At the hybrid DFT (HSE06) level, an O vacancy near the interface of monoclinic HfO2(001) on amorphous SiO2 (5.9 Å into the monoclinic HfO2 from interface 2, at a site bonded to 3 Hf) (remark: one site in one model; shallow levels aren't counted) shows a stable charge with the Fermi level at the VBM of monoclinic HfO2 of 2 e and a stable charge with the Fermi level at the CBM of monoclinic HfO2 of -2 e.